DFT results

Crystal	Symmetry	Case	Method	Result
Sr2Bi2O7	Imma	-2.4% uniaxial strain along [001]	DFT-HSE06	lowest optical phonon frequency at Γ (imaginary shown as negative) 52.79 1/cm
Ba2La2O2S3	C2/m	on the lattice of Sr2La2O2S3	DFT-HSE06	computed bandgap energy 3.2 eV